{"compound": "monoclinic HfO2", "space_group": "P21/c", "system": "Nb on Hf's site next to a vacancy of O, on the O site with 4 Hf neighbours at a mean 2.20 Å, net spin 0 μB at charge +1 and 1 μB at charge 0", "method": "HISS", "remark": "such barriers missed their lab check, and real ones can be far lower", "classical electron-capture energy barrier from the crossing of the configuration-coordinate curves, initial charge +1 [eV]": 0.55, "Marcus barrier height for electron trapping at the defect with charge +1 [eV]": 0.52}